Simulation summary

RPBE on rescaled r²SCAN geometries run on ScAl (space group Pm-3m, #221), free-standing 1.85 nm thick (111) film, 19-atomic-layer slab, Al termination on both surfaces, 300 K, current ∥ [1-21] (remark: not checked against measurements) finished: Sharvin conductance per unit width = 5.78 G₀/nm, ballistic conductance normalised to cross-sectional area = 0.239 ×10¹⁵ S/m², conductance per unit cross section relative to bulk in the ballistic limit = 0.624, CRTA conductivity divided by the bulk value at identical τ = 0.322
PBEsol run on P42/nmc ZrO2 containing 3.12 cation% Sr, compensating O vacancies on 1.56% and further uncompensated O vacancies on 3.12% of the O sites, fully relaxed Zr31SrO61 supercell, one special quasi-random structure (remark: the same calculation in r2SCAN+rVV10 missed its lab check; the tetragonal cell is distorted, and is tetragonal only on average; the atoms moved further after the cell was relaxed, which leaves some stress) finished: ⟨ε^S⟩, static relative permittivity = 42.3, smallest eigenvalue of the static εr tensor at zero strain change = 23.8, middle principal static relative permittivity at fixed strain = 38.5, maximum principal value of the clamped static dielectric tensor (constant strain) = 64.5
r2SCAN run on tantalum(III) nitride (space group P-62m, #189), dissolved Sn, rich limits from the elemental reference phases or the onset of spontaneous vacancy formation, neglecting secondary compound phases (remark: not checked against measurements; may not be converged with the cell's size; this route is in doubt) finished: equilibrium activation energy for diffusion by the interstitial mechanism, relative to its most stable site (Ta-rich limit) = 10.95 eV, equilibrium activation energy for diffusion by the interstitial mechanism, relative to its most stable site (N-rich limit) = 13.65 eV
PBEsol run on (-111) facet of monoclinic ZrO2 hydroxylated to 4.5 bridging OH sites per nm², band of the Hf-O stretch of O bonded to Hf and Zr (one mode per cell) at the reacting site before the step O-H* + O-HfCl3* → (O)2HfCl2* + HCl (earlier: HfCl4 binds at O-H and loses Cl as HCl), 1.3 nm² surface cell (remark: not checked against measurements; rough, from few k-points) finished: sum of the two in-plane components of the infrared intensity per cell = 570 km/mol
r2SCAN run on rutile GeO2 (space group P42/mnm), Ta on Ge's site, net spin 0 μB at charge +1 and 1 μB at charge 0 (remark: one charge would lose its carrier to a band; from an extrapolated curve; such barriers missed their lab check, and real ones can be far lower) finished: Marcus barrier for conduction-band electron capture by the +1 charge state = 0.34 eV, ΔEb for h⁺ capture (Marcus), initial charge state 0 = 1.65 eV
binary-encounter-Bethe (BEB) theory on G0W0 levels//ωB97X-D3(BJ) run on gaseous W(CO)4, name: tetracarbonyltungsten (remark: not checked against measurements) finished: total electron-impact ionization cross section at 70 eV = 18.6 Å², total electron-impact ionization cross section at 100 eV = 18.6 Å², total electron-impact ionization cross section at 200 eV = 15.4 Å², total electron-impact ionization cross section at 500 eV = 9.37 Å², total electron-impact ionization cross section at 1000 eV = 5.77 Å²
rev-vdW-DF2 run on a bilayer of HfSSe (S-Hf-Se from the bottom) on HfS2 in AbC BaC stacking, sites lettered from the bottom, anions in capitals, strained to a common lattice (remark: not checked against measurements; sensitive to the choice of valence shells) finished: E_tot − E_tot(AbC AcB stacking) = -1.35 meV per unit cell, interlayer spacing d (between the facing atomic planes) = 3.017 Å
PBEsol run on polar orthorhombic (Pca21) HfO2 with Gd on 12.5% of the cation sites and compensating vacancies on 3.12% of the O sites, clamped to the polar phase's (111) plane at -2% biaxial strain, in its own lowest orientation, one quasi-random Hf28Gd4O62 cell (remark: not checked against measurements) finished: shortest pseudocubic lattice parameter = 5.051 Å, second-longest pseudocubic lattice parameter = 5.088 Å, pseudocubic long-axis length = 5.203 Å
G0W0@r²SCAN + r²SCAN+rVV10 relaxation energies run on ordered Mg0.5Zn0.5Se (space group P-4m2, #115), substitutional rhenium on the magnesium site (ReMg), ordered phase of the alloy (remark: spin-orbit coupling matters here, and is left out; less sure for a partly filled d or f shell; the host's gap may be too narrow; not converged with the cell's size; not checked against measurements) finished: (2+/1+) level relative to the valence band maximum = 1.32 eV
r2SCAN run on RuTi (space group Pm-3m, #221), substitutional antimony on the titanium site (SbTi) finished: Bader charge on Sb = 0.13 e, atomic magnetic moment of antimony = 0 μB, V_rel = 3.6 Å3, closest Sb-Ru contact = 2.69 Å, closest Sb-Ti contact = 3.08 Å
r²SCAN+rVV10 run on one Nb atom on free-standing monolayer 1H-MoS2 with O in place of both S atoms of one column, at the transition state for passing through finished: shortest Nb–Mo distance d_min = 2.55 Å, sheet deformation energy = 7.53 eV
LAK with a full core hole on r²SCAN geometries run on a-InGaZnO (In:Ga:Zn = 4:2:3), O atom (neighbours Ga at 1.86 Å (which has 4 O), Ga at 1.88 Å (5 O), Zn at 2.04 Å (5 O), Ga at 2.31 Å (5 O)), undefected host, quenched structure no. 6, broadening width 1 eV, energies corrected to reproduce the experimental peak in ZnO (remark: such values missed their lab check; a learned potential made the glass) finished: O K-edge XANES onset energy at σ = 0.25 Mb = 532.85 eV, centroid energy of the O K-edge absorption spectrum between 528 and 548 eV = 538.93 eV, O K-edge XANES peak energy (peak 1 of 2) = 535.6 eV, photon energy of O K-edge absorption peak 2 of 2 = 539.5 eV
r2SCAN run on lead monoselenide (space group Fm-3m, #225), cleavage on the (100) plane, both surfaces Pb–Se terminated, initial interplanar distance 3.09 Å at the cleavage plane finished: normal traction Tn at rigid opening δ = 0.15 Å = 2.87 GPa, normal traction Tn at rigid opening δ = 0.3 Å = 4.09 GPa, normal traction Tn at rigid opening δ = 0.45 Å = 4.43 GPa, normal traction Tn at rigid opening δ = 0.6 Å = 4.29 GPa, normal traction Tn at rigid opening δ = 0.8 Å = 3.78 GPa, normal traction Tn at rigid opening δ = 1.05 Å = 2.99 GPa
rev-vdW-DF2 run on bare Re(0001) surface, ordered monolayer of the phosphonic acid C10H6F17O3P (R-PO(OH)2 → RPO3H* + ½ H2, R = 1H,1H,2H,2H-perfluorodecyl), 2.54 molecules/nm², 1 per cell (remark: not checked against measurements) finished: SAM formation energy per molecule vs the unfunctionalized surface and gas-phase precursor (negative if exothermic) = -2.65 eV, area-normalized reaction energy with respect to the uncoated substrate and the vapor (negative values favorable) = -6.7 eV/nm², WF of the uncoated surface = 5.28 eV
HSE06 run on V_O + 2 H near the a-La2O3/a-SiO2 interface, in the amorphous La2O3, 1.8 Å away from interface 1 (remark: one site in one model; the defect moves or rebonds away from this site; a lower structure may be missing; the passivant doesn't stay bonded at the defect; an unsure charge correction; its depth differs with its charge; not checked against measurements) finished: EB (bound if positive) relative to 2 separate interstitial H atoms at 5.5 Å in a-La2O3, for EF = E_VBM(a-La2O3) = -1.10 eV
r2SCAN run on zincblende indium monophosphide, defect pair of substitutional nitrogen on the phosphorus site and substitutional oxygen on the phosphorus site (NP–OP), charge +1, Cs symmetry, atom: the defect's N, with 4 In as neighbours (remark: the structure may be metastable in r2SCAN) finished: single-atom spring constant k_max along the stiffest direction with all other atoms clamped = 11.6 eV/Å², second-largest eigenvalue of the single-atom Hessian (all other atoms frozen) = 8.88 eV/Å², on-site force constant along the softest direction (all other atoms fixed) = 7.65 eV/Å²